Simulation summary

amorphous InGaZnO4 of low density (5.24 g/cm³), O atom (bonded to 3 In and 1 Zn; to 3 In without the defect; 3.29 Å from the defect) at an O vacancy holding one H (charge -1; as H on metal; the missing O was bonded to 1 In, 1 Ga and 1 Zn; nearest metals Zn at 1.5 Å, Ga at 1.9 Å, In at 2.2 Å, Zn at 2.7 Å and In at 3.1 Å) by HSE06 on r²SCAN geometries (remark: such values missed their lab check; a learned potential made the glass; metals trap two of the electrons, and in HSE06 such forms are almost never as stable as charge +1) => quadrupole coupling C_Q of ¹⁷O -3.12 MHz
amorphous phase of In-Ga-Zn-O with 10:1:1 cation stoichiometry, O atom (bonded to 3 In; 3.66 Å from the defect) at interstitial H (charge -1; as a hydroxyl; nearest metals In at 2.5 Å, In at 2.6 Å, In at 2.8 Å, In at 2.8 Å and Zn at 3.4 Å) by DFT-r2SCAN (remark: such values missed their lab check; a learned potential made the glass; it may ionize in a larger cell; metals trap two of the electrons, and in HSE06 such forms are almost never as stable as charge +1) => quadrupole coupling C_Q of ¹⁷O 4.75 MHz, field-gradient asymmetry η 0.39
amorphous phase of In-Ga-Zn-O with 4:1:1 cation stoichiometry, O atom (bonded to 2 In and 1 Zn at 1.93 to 2.08 Å), defect-free, quenched sample 1 by LAK on r²SCAN geometries (remark: such values missed their lab check; a learned potential made the glass) => quadrupole coupling C_Q of ¹⁷O 4.64 MHz
amorphous phase of In-Ga-Zn-O with 1:1:4 cation stoichiometry, O atom (bonded to 2 In and 1 Zn at 1.88 to 2.06 Å), defect-free, quenched sample 3 by HSE06 on r²SCAN geometries (remark: such values missed their lab check; a learned potential made the glass) => quadrupole coupling C_Q of ¹⁷O 3.54 MHz
amorphous phase of In-Ga-Zn-O with 1:3:2 cation stoichiometry, O atom (bonded to 2 Ga and 1 Zn; 3.80 Å from the defect) at an O vacancy (charge +2; the missing O was bonded to 1 Ga and 2 Zn; nearest metals Zn at 2.4 Å, Zn at 2.6 Å, Ga at 2.8 Å, Ga at 3.4 Å and Ga at 3.4 Å) by DFT-r2SCAN (remark: such values missed their lab check; a learned potential made the glass) => quadrupole coupling C_Q of ¹⁷O 3.87 MHz, field-gradient asymmetry η 0.22
amorphous In-Ga-Zn oxide (In:Ga:Zn = 1:3:6), O atom (neighbours Zn at 1.90 Å (which has 4 O), Zn at 1.97 Å (4 O), Zn at 2.00 Å (4 O), Zn at 2.09 Å (5 O); 3.06 Å from the defect) at an O vacancy holding one H (charge -1; as H on metal; the missing O was bonded to 2 Ga and 2 Zn; nearest metals Ga at 1.3 Å, Zn at 1.8 Å, Zn at 2.0 Å, Zn at 3.1 Å and Ga at 3.6 Å) by HSE06 on r²SCAN geometries (remark: such values missed their lab check; a learned potential made the glass; metals trap two of the electrons, and in HSE06 such forms are almost never as stable as charge +1; includes a lasting rearrangement of the glass) => quadrupole coupling C_Q of ¹⁷O 2.12 MHz, field-gradient asymmetry η 0.17
amorphous phase of In-Ga-Zn-O with 5:1:6 cation stoichiometry, O atom (bonded to 2 In and 2 Zn at 1.90 to 2.24 Å), defect-free, quenched sample 4 by LAK on r²SCAN geometries (remark: such values missed their lab check; a learned potential made the glass) => quadrupole coupling C_Q of ¹⁷O 3.64 MHz
amorphous In-Ga-Zn oxide (In:Ga:Zn = 4:2:3), O atom (bonded to 3 In at 2.08 to 2.09 Å), defect-free, quenched sample 5 by HSE06 on r²SCAN geometries (remark: such values missed their lab check; a learned potential made the glass) => quadrupole coupling C_Q of ¹⁷O 5.21 MHz
amorphous In-Ga-O with In:Ga = 1:1, O atom (neighbours Ga at 1.86 Å (which has 4 O), Ga at 1.91 Å (5 O), In at 2.14 Å (5 O); 2.58 Å from the defect) at interstitial H (charge -1; as H on metal; nearest metals In at 1.8 Å, Ga at 2.1 Å, In at 2.3 Å, Ga at 3.3 Å and In at 3.4 Å) by LAK on r²SCAN geometries (remark: such values missed their lab check; a learned potential made the glass; usually not the lowest form at this charge) => quadrupole coupling C_Q of ¹⁷O -3.65 MHz, field-gradient asymmetry η 0.54
amorphous In-Zn oxide (In:Zn = 1:2), O atom (bonded to 2 In and 2 Zn at 2.04 to 2.13 Å) (the lower in coupling of 2 such), defect-free, quenched sample 2 by DFT-r2SCAN (remark: such values missed their lab check; a learned potential made the glass) => quadrupole coupling C_Q of ¹⁷O 0.80 MHz, field-gradient asymmetry η 0.80
amorphous In-Ga-Zn oxide (In:Ga:Zn = 3:1:2), O atom (bonded to 1 In, 1 Ga and 1 Zn; 3.05 Å from the defect) at an O vacancy (charge 0; the missing O was bonded to 1 In and 3 Zn; nearest metals In at 1.7 Å, Zn at 2.0 Å, Zn at 2.3 Å, Zn at 2.5 Å and Zn at 3.4 Å) by DFT-r2SCAN (remark: such values missed their lab check; a learned potential made the glass; it may ionize in a larger cell) => quadrupole coupling C_Q of ¹⁷O 5.18 MHz, field-gradient asymmetry η 0.38
amorphous phase of In-Ga-Zn-O with 1:1:2 cation stoichiometry, O atom (bonded to 1 In and 2 Ga; to 1 In, 1 Ga and 1 Zn without the defect; 3.60 Å from the defect) at an O vacancy (charge +2; the missing O was bonded to 2 Ga and 1 Zn; nearest metals Ga at 1.7 Å, Zn at 1.9 Å, Ga at 1.9 Å, Zn at 3.3 Å and In at 3.3 Å) by DFT-r2SCAN (remark: such values missed their lab check; a learned potential made the glass; the structure isn't a minimum in HSE06; includes a lasting rearrangement of the glass) => quadrupole coupling C_Q of ¹⁷O 3.53 MHz, field-gradient asymmetry η 0.54
amorphous phase of In-Ga-Zn-O with 1:2:1 cation stoichiometry, O atom (bonded to 2 In, 1 Ga and 1 Zn at 1.91 to 2.49 Å), defect-free, quenched sample 4 by r²SCAN with semicore states (remark: such values missed their lab check; a learned potential made the glass; the sign means little, as η is near 1) => quadrupole coupling C_Q of ¹⁷O -3.09 MHz
amorphous Ga-Zn-O with Ga:Zn = 5:1, O atom (bonded to 3 Ga; 2.17 Å from the defect) at an O vacancy (charge +2; the missing O was bonded to 3 Ga and 1 Zn; nearest metals Ga at 2.1 Å, Ga at 2.3 Å, Ga at 2.8 Å, Zn at 2.9 Å and Ga at 3.1 Å) by HSE06 on r²SCAN geometries (remark: such values missed their lab check; a learned potential made the glass; includes a lasting rearrangement of the glass) => quadrupole coupling C_Q of ¹⁷O 5.30 MHz
amorphous In-Zn-O with In:Zn = 1:5, O atom (bonded to 1 In and 3 Zn; 3.15 Å from the defect) at interstitial H (charge +1; as a hydroxyl; nearest metals Zn at 2.5 Å, Zn at 2.5 Å, Zn at 2.6 Å, Zn at 2.7 Å and Zn at 2.8 Å) by LAK on r²SCAN geometries (remark: such values missed their lab check; a learned potential made the glass; includes a lasting rearrangement of the glass) => quadrupole coupling C_Q of ¹⁷O 2.32 MHz
amorphous phase of In-Ga-Zn-O with 2:1:1 cation stoichiometry, O atom (bonded to 1 In, 1 Ga and 2 Zn at 1.87 to 2.18 Å), defect-free, quenched sample 1 by LAK on r²SCAN geometries (remark: such values missed their lab check; a learned potential made the glass) => quadrupole coupling C_Q of ¹⁷O -1.73 MHz
amorphous In-Ga-Zn oxide (In:Ga:Zn = 2:2:1), O atom (bonded to 3 In and 1 Zn; 3.57 Å from the defect) at interstitial H (charge -1; as H on metal; nearest metals Ga at 1.6 Å, In at 1.9 Å, Ga at 2.7 Å, Zn at 3.1 Å and Ga at 3.2 Å) by LAK on r²SCAN geometries (remark: such values missed their lab check; a learned potential made the glass; usually not the lowest form at this charge; the sign means little, as η is near 1) => quadrupole coupling C_Q of ¹⁷O 2.56 MHz
amorphous In-Ga-O with In:Ga = 1:2, O atom (bonded to 2 In and 2 Ga at 1.83 to 2.24 Å), defect-free, quenched sample 2 by r²SCAN with semicore states (remark: such values missed their lab check; a learned potential made the glass) => quadrupole coupling C_Q of ¹⁷O -2.54 MHz
amorphous Ga2O3, O atom (bonded to 3 Ga; 2.41 Å from the defect) at interstitial H (charge -1; as H on metal; nearest metals Ga at 1.6 Å, Ga at 2.0 Å, Ga at 2.7 Å, Ga at 2.8 Å and Ga at 3.2 Å) by LAK on r²SCAN geometries (remark: such values missed their lab check; a learned potential made the glass; usually not the lowest form at this charge) => quadrupole coupling C_Q of ¹⁷O 5.23 MHz